Calculated properties

bare amorphous Al2O3, O atom (bonded to H and C, and to Al of the surface) of intact adsorbed EtOH, coverage 0.90 per nm²; r²SCAN on r²SCAN+rVV10 geometries (remark: one small patch, and a learned potential made the glass; at best metastable, as a reacted form is lower); ground-state QTAIM charge of O -1.33 e; Bader charge on O in the core-hole state, including the charge of the hole -0.82 e; gain in QTAIM electron population of the adsorbate due to the core hole (exaggerates the charge transfer) 0.12
GaN(10$\bar{1}$0) (clean surface), O atom (in O4Ru; bonded to Ru, and to N of the surface) of reacted RuO4 (split into O3Ru (on Ga and N) and O (on Ga)), θ = 1.01 nm⁻²; r²SCAN on r²SCAN+rVV10 geometries (remark: other products may be lower); ground-state QTAIM charge of O -0.58 e
monoclinic zirconia, Au-on-Zr substitution (AuZr), charge +1, atom: O with 3 Zr at 2.07 to 2.14 Å, 2.9 Å from the defect; r²SCAN; O Bader charge q (ground state) -1.29 e; Bader charge difference Δq of O (defective minus pristine crystal) 0.07 e
hydroxylated wurtzite ZnO(0001), with 5.6 bridging OH per nm², surface O atom (bonded to 2 H and Zn; donating an H bond to F, donating an H bond to O; 0.6 Å above the adsorbate-free surface's top heavy atom) beside reacted ClF3 (split into ClF2 (on O and Zn) and F (on Zn)), coverage 0.92 per nm²; r²SCAN on r²SCAN+rVV10 geometries (remark: the slab has an unscreened polarization field; other products may be lower); ground-state QTAIM charge of O -1.36 e; Bader charge on O in the core-hole state, including the charge of the hole -0.85 e
hexagonal lanthanum oxide (space group No. 164), Zr-on-La substitution paired with a native O interstitial ($\mathrm{Zr_{La}}$–$\mathrm{O_{i}}$), charge +1, on the O site with 6 La at 2.73 Å, atom: O with 1 O at 1.47 Å, 1 Zr at 2.27 Å and 3 La at 2.50 to 3.11 Å, part of the defect; r²SCAN; O Bader charge q (ground state) -0.76 e
bixbyite indium oxide (space group No. 206), Ti-on-In substitution paired with a native O interstitial ($\mathrm{Ti_{In}}$–$\mathrm{O_{i}}$), net charge +1, at the In lattice position having 6 O atoms 2.13 to 2.23 Å away; r²SCAN; Bader effective charge of an individual O atom at a distance of 1.0 Å from the defect center -0.64 e; Bader effective charge of an individual O atom at a distance of 1.5 Å from the defect center -0.69 e; average net Bader charge of 2 oxygen atoms at a distance of 2.1 Å from the defect centre -1.25 e; Bader effective charge of an individual O atom at a distance of 2.2 Å from the defect center -1.27 e; Bader effective charge of an individual O atom at a distance of 2.7 Å from the defect center -1.26 e; Bader effective charge of an individual O atom at a distance of 2.9 Å from the defect center -1.27 e
hydroxylated α-cristobalite SiO$_{2}$(101) (single silanols, 4.9 OH/nm²), O atom (in CH3AlClO3; bonded to H and O; accepting an H bond from O, donating an H bond to O) of the adsorbed product of the step O-AlMeCl* + O3 → O-AlCl(CH2-OOOH)* (earlier: AlMe2Cl monomer binds at O-H and loses Me as CH4), θ = 0.61 nm⁻²; r²SCAN on r²SCAN+rVV10 geometries (remark: the product may have lower forms); ground-state QTAIM charge of O -0.77 e
(111) surface of TiN with a full NH overlayer where the next nitrogen layer would lie, O atom (bonded to 2 O, and to Ti of the surface) of intact adsorbed O3, θ = 1.08 nm⁻²; r²SCAN on r²SCAN+rVV10 geometries (remark: an idealized termination; at best metastable, as a reacted form is lower; a bond of the surface opens); ground-state QTAIM charge of O -0.16 e; Bader charge on O in the core-hole state, including the charge of the hole -0.13 e; gain in QTAIM electron population of the adsorbate due to the core hole (exaggerates the charge transfer) 0.84